Q: What does DD-PBE0 on HSE06 geometries give for P_Si-V_Si in 4H-silicon carbide (4H polytype, charge -2, spin 1/2, on the hexagonal site of Si and the quasi-cubic site of Si, about C1 symmetry, nucleus: C with 3 Si at 1.83 Å, with the most spin)?
A: The isotropic HFCC for ¹³C is 100 MHz, the axial component b of the carbon-13 hyperfine tensor (A∥ = a + 2b) is 53.4 MHz and the net spin within the atom's Voronoi cell is 0.604 electrons.

Task: estimate the DD-PBE0 on HSE06 geometries result for Cl on C's site in C (Fd-3m) (charge 0, spin 3/2, about C2v symmetry, nucleus: C with 3 C at 1.47 to 1.51 Å and 1 Cl at 1.73 Å, 3.03 Å from the atom with the most spin, mean of 2 alike) (remark: the ground state is unsure).
Answer: isotropic HFCC for ¹³C 44.3 MHz, axial component b of the carbon-13 hyperfine tensor (A∥ = a + 2b) 11.5 MHz and net spin within the atom's Voronoi cell 0.285 electrons

Q: What does r2SCAN on HSE06 geometries give for C on O's site in monoclinic ZrO2 (P21/c) (charge +2, spin 1, on the O site with 3 Zr at a mean 2.09 Å, about C1 symmetry, nucleus: C with 1 O at 1.32 Å and 3 Zr at 2.37 to 2.44 Å, part of the defect and with the most spin) (remark: this charge is never the stable one; the ground state is unsure; in a test radical the isotropic part was over 25% off the all-electron value)?
A: The isotropic HFCC for ¹³C is 116 MHz and the axial component b of the carbon-13 hyperfine tensor (A∥ = a + 2b) is -32.2 MHz.

Task: estimate the PBEsol on HSE06 geometries result for C on Si's site next to interstitial C in diamond cubic Si (Fd-3m) (charge -1, spin 1/2, about C2v symmetry, nucleus: C with 1 C at 1.44 Å and 2 Si at 1.89 Å, part of the defect and with the most spin).
Answer: isotropic HFCC for ¹³C 42.2 MHz, axial component b of the carbon-13 hyperfine tensor (A∥ = a + 2b) 40.6 MHz and net spin within the atom's Voronoi cell 0.448 electrons